First-principles data

Within r2SCAN, amorphous Ru72B28 (a-Ru72B28) (ISPIN = 1, neighbour if d_ij < r_i + r_j + 0.45 Å (covalent radii)) (remark: a learned potential made the glass) is found to have a mean B-B bond length of 1.85 Å, an average B–Ru bond length of 2.25 Å and a mean Ru-Ru bond length of 2.78 Å.